Computed values

Formula; Case; Functional; Remark; Energy of the solute at its most stable segregation site minus that on a substitutional site in bulk RhAl [eV]
Zn substituting for Al at the Σ3 (112)[1-10] symmetric tilt grain boundary in CsCl-type RhAl; one solute atom per 0.87 nm²; DFT (PBEsol); not checked against measurements; -0.02